N12 predicts that Ba2IrCuS5O in Cm (remark: doubtful: it includes the strain energy of another functional's geometry) has an E_form of -0.85 eV per atom.